(100)-oriented SrPt2ZnGe surface (space group I-4m2, #119), 4.3 Å slab by HISS -> N(E) within ~0.2 eV of EF 0.345 states/eV per atom
Hf2ZrNb2S10 (space group P3m1, #156), Li_{i} (q = 0) defect, 45 atoms per supercell by HISS -> N(E) within ~0.4 eV of EF 0.308 states/eV per atom
Pt2Pd5 (space group C2/m, #12), V_{Pd} (q = 0) defect (next to 6 Pd and 6 Pt), 28 atoms per supercell by HSE06 -> N(E) within ~0.4 eV of EF 1.135 states/eV per atom
YPdAl5 (space group P4/mmm, #123), V_{Al} (q = 0) defect (12-fold site), 28 atoms per supercell by r²SCAN -> N(E) within ~0.4 eV of EF 0.262 states/eV per atom
Ag2AlGaTe4 (space group I-4, #82) by PBEsol -> formation energy from the elements -0.26 eV atom⁻¹
Nb2W5Mo5 (space group C2/m, #12) by PBEsol -> N(E) within ~0.4 eV of EF 0.493 states/eV per atom
SrLa3Ti4O12 (space group Pmm2) by HISS -> N(E) within ~0.4 eV of EF 0.290 states/eV per atom
(11-20)-oriented Ta3TiC2Sn2 surface (space group P3m1, #156), 8.0 Å slab by HSEsol+SOC -> N(E) within ~0.2 eV of EF 0.394 states/eV per atom
BaAuIn2Ge (space group I4mm), (100) surface, 9.3 Å film by PBEsol -> surface energy σ 0.73 J m-2
TaW2N3 (space group P3m1), neutral N vacancy (site 4 of 6), 48-atom cell, from the pure elements by PBEsol -> E_f 1.92 eV
Ga6Al2N3As5 (space group P1, #1), C_{N} defect (site 2 of 3), 1 in every 6 substituted by HSE06 -> computed energy gap between occupied and unoccupied states 0.000 eV
WSi4C5 (space group R3m, #160), vanadium atom occupying a W lattice site, 1 in every 4 substituted by vdW-DF-cx (remark: doubtful: it includes the strain energy of another functional's geometry) -> ΔE_sub -0.96 eV